First-principles data

## polar α-In2Se3-type monolayer Ga2Se3 covered with a monolayer of BN, √7×√7 on √3×√3 cells, rotated by 11°, the polar layer strained to fit, as the polar layer's dipole switches from away from BN to toward it
HSE06 on r2SCAN+rVV10 geometries results
remark: not checked against measurements
change in the BN valence band edge measured from the polar layer's valence band edge: -1.301 eV
atom-averaged electrostatic potential shift, BN minus polar layer: 1.262 V

## ML HfSe2 atop polar ML CuInP2Se6, √3×√3 on 1×1 cells, rotated by 30°, the polar layer strained to fit, as the polar layer's dipole switches from away from HfSe2 to toward it
rev-vdW-DF2 with spin-orbit coupling results
remark: not checked against measurements
change in the HfSe2 valence band edge measured from the polar layer's valence band edge: -0.248 eV
ΔCBO (HfSe2 CBM − polar-layer CBM): -0.294 eV
atom-averaged electrostatic potential shift, HfSe2 minus polar layer: 0.264 V

## polar α-In2Se3-type monolayer Ga2Se3 covered with a monolayer of GaSe, 1×1 on 1×1 cells, the polar layer strained to fit, as the polar layer's dipole switches from away from GaSe to toward it
HSE06 on r2SCAN+rVV10 geometries results
remark: not checked against measurements
change in the GaSe valence band edge measured from the polar layer's valence band edge: -1.267 eV
atom-averaged electrostatic potential shift, GaSe minus polar layer: 1.300 V

## ML SnS2 atop polar ML CuInP2Se6, √3×√3 on 1×1 cells, rotated by 30°, the polar layer strained to fit, as the polar layer's dipole switches from away from SnS2 to toward it
HSE06 on r2SCAN+rVV10 geometries results
remark: not checked against measurements
change in the SnS2 valence band edge measured from the polar layer's valence band edge: -0.305 eV
ΔCBO (SnS2 CBM − polar-layer CBM): -0.796 eV
atom-averaged electrostatic potential shift, SnS2 minus polar layer: 0.323 V

## polar α-In2Se3-type monolayer Ga2S3 covered with a monolayer of PtSe2, 1×1 on 1×1 cells, the polar layer strained to fit, as the polar layer's dipole switches from away from PtSe2 to toward it
rev-vdW-DF2 with spin-orbit coupling results
remark: not checked against measurements
change in the PtSe2 valence band edge measured from the polar layer's valence band edge: -1.175 eV
atom-averaged electrostatic potential shift, PtSe2 minus polar layer: 1.070 V

## monolayer ZrSe2 on a polar monolayer of α-In2Se3-type Ga2Se3, 1×1 on 1×1 cells, the polar layer strained to fit, as the polar layer's dipole switches from away from ZrSe2 to toward it
HSE06 on r2SCAN+rVV10 geometries results
remark: not checked against measurements
change in the ZrSe2 valence band edge measured from the polar layer's valence band edge: -1.325 eV
ΔCBO (ZrSe2 CBM − polar-layer CBM): -1.345 eV
atom-averaged electrostatic potential shift, ZrSe2 minus polar layer: 1.272 V

## monolayer BN on a polar monolayer of CuInP2Se6, √7×√7 on 1×1 cells, rotated by 19°, the polar layer strained to fit, as the polar layer's dipole switches from away from BN to toward it
rev-vdW-DF2 with spin-orbit coupling results
remark: not checked against measurements
change in the BN valence band edge measured from the polar layer's valence band edge: -0.278 eV
atom-averaged electrostatic potential shift, BN minus polar layer: 0.325 V